Cu6Zn2Al (C2/m, No. 12) was studied in DFT-r2SCAN, where its average Bader volume of Cu equals 12.9 Å³, its average Bader volume of Zn equals 12.3 Å³ and its average Bader volume of Al equals 8.1 Å³.